First-principles data

We ran r²SCAN molecular dynamics on the recoil ejection of SiBr from the surface of Si(100)-(2×1), with one H on each dimer atom, then modified (H replaced by Br: 5.1 per nm²) (kick along the outward normal to the group SiBr as a whole, which has 3 Si-Si bonds to the surface and whose Si lies 2.08 Å below the highest atom, 1.18 nm² cell at 0 K, one trajectory after a recoil of 17.54 eV) and found that its rise of the SiBr (at 76.58 fs) is 3.52 Å, its rise of the SiBr (at 89.65 fs) is 4.03 Å and its rise of the SiBr (at 102.85 fs) is 4.52 Å.